DFT (PBEsol) gives LaGaH$_4$F$_2$ in I4/mmm, tetragonal (remark: doubtful) a mean distance to the nearest neighbour of 1.851 Å and a lattice constant a of 5.636 Å. DFT (r2SCAN) gives Hf$_4$NbCN$_4$ in R3m, rhombohedral (lattice fixed to that of Ti$_4$NbCN$_4$) a mean distance to the nearest neighbour of 2.140 Å and a mean distance from the Hf site to its 6 nearest neighbours of 2.149 Å. HSE06+D3 predicts that C$_{10}$H$_4$N$_2$S$_2$ in P$\bar{1}$, triclinic (+1% biaxial (010) strain at constant perpendicular cell length) has a mean distance to the nearest neighbour of 1.235 Å, a shortest distance from N to its first shell of neighbours of 1.158 Å and a longest distance from N to its first shell of neighbours of 1.158 Å. DFT (r2SCAN) predicts that Co$_2$TaSi$_2$ in I4/mmm, tetragonal (+2.4% biaxial (100) strain at constant perpendicular cell length) has a mean distance to the nearest neighbour of 2.346 Å, a shortest distance from Ta to its first shell of neighbours of 2.826 Å and a longest distance from Ta to its first shell of neighbours of 3.097 Å. HSE06+D3 gives N in R$\bar{3}$c, rhombohedral (at a pressure of 2 GPa) a mean distance to the nearest neighbour of 1.101 Å, a shortest distance from N to its first shell of neighbours of 1.101 Å and a longest distance from N to its first shell of neighbours of 1.101 Å. rev-vdW-DF2 predicts that ordered VS$_{0.4}$Se$_{0.8}$Te$_{0.8}$ in P3m1, trigonal (lattice fixed to that of Sn$_5$S$_2$Se$_4$Te$_4$) has a mean distance to the nearest neighbour of 2.609 Å and a mean distance from the V site to its 6 nearest neighbours of 2.643 Å. DFT (r2SCAN) predicts that a 2D slab of As$_2$Te$_3$ has a mean distance to the nearest neighbour of 2.693 Å, a height between the outermost atoms of 6.142 Å, a lattice constant a of 4.017 Å, a lattice constant b of 10.31 Å and a mean distance from the As site to its first shell of neighbours of 2.816 Å. DFT (r2SCAN) predicts that Ta3Sb4 in I4/mmm (on the lattice of Zr3Sb4) has a mean distance to the nearest neighbour of 2.984 Å and a mean distance from the Ta site to its first shell of neighbours of 3.229 Å. hybrid DFT (HSE06) gives LiAgAl$_2$Se$_4$ in I$\bar{4}$, tetragonal (lattice fixed to that of LiAgGa$_2$Se$_4$) a mean distance to the nearest neighbour of 2.460 Å and a mean distance from the Al site to its 4 nearest neighbours of 2.403 Å. DFT (r2SCAN) predicts that Pb$_7$STe$_6$ in C2/m, monoclinic (+1% biaxial (001) strain at constant perpendicular cell length) has a mean distance to the nearest neighbour of 3.176 Å, a shortest distance from S to its first shell of neighbours of 3.063 Å and a longest distance from S to its first shell of neighbours of 3.105 Å. rev-vdW-DF2 predicts that CaPbZn2O2S2 in P3m1, No. 156 (on the lattice of SrPbZn2O2S2) has a mean distance to the nearest neighbour of 2.171 Å and a mean distance from the Ca site to its 3 nearest neighbours of 2.317 Å. hybrid DFT (HSE06) predicts that Li$_7$TaO$_6$ in R3, rhombohedral (+1% biaxial (10$\bar{1}$0) strain at constant perpendicular cell length) has a mean distance to the nearest neighbour of 1.930 Å, a shortest distance from O to its first shell of neighbours of 1.868 Å and a longest distance from O to its first shell of neighbours of 2.081 Å.